DFT results

- orthorhombic CsHfO2F in Pmma: DD-r2SCANH with spin-orbit coupling theoretical E_gap 6.5 eV
- monoclinic WBrCl2 in C2/m: r2SCAN+U+rVV10 theoretical E_gap 3.9 eV